First-principles data

rev-vdW-DF2 run on ZrSnPtSe5S (Cm, no. 8) finished: hole mass (harmonic mean over directions) = 0.319 m_e, energy of mixing from ZrSnPtS6 and ZrSnPtSe6 in the Cm structure = 0.501 meV/atom
HISS run on (110) Cu2SiS3 surface (Cmc21, no. 36), film 16.3 angstroms in thickness finished: ionization potential = 6.4 eV